DFT results

Calculations on an In atom (neighbours O at 2.14, 2.16, 2.18, 2.20 and 2.25 Å; nearest metal Ga at 2.96 Å; 2.13 Å from the defect) with the most spin in its sphere at an O vacancy (charge +1; the missing O was bonded to 1 In and 2 Ga; nearest metals Ga at 2.1 Å, In at 2.1 Å, Ga at 2.6 Å, Ga at 2.9 Å and Ga at 3.4 Å) in amorphous In-Ga oxide (In:Ga = 1:5) with HSE06 on r2SCAN geometries (remark: not checked against measurements; a learned potential made the glass; it may ionize in a larger cell; this method's Ga and In couplings were 30 to 70% too small in two measured radicals; the isotropic part lacks core polarization; this form is never the stable one in HSE06) yield a ¹¹⁵In isotropic hyperfine coupling constant of 3208 MHz, a principal value of A(¹¹⁵In) with the smallest magnitude of 3161 MHz, a principal ¹¹⁵In hyperfine coupling constant of intermediate magnitude of 3163 MHz and a ¹¹⁵In A-tensor principal value (largest by absolute value) of 3301 MHz.